{"compound": "CuPt-ordered InGaSb2", "space_group": "R3m", "system": "+1.5% biaxial strain in the (0001) plane, other dimensions held", "method": "PET-OMat-S (machine-learned potential)", "energy relative to the unstrained cell [meV/atom]": 4.301, "mean in-plane stress, positive in tension [GPa]": 1.310}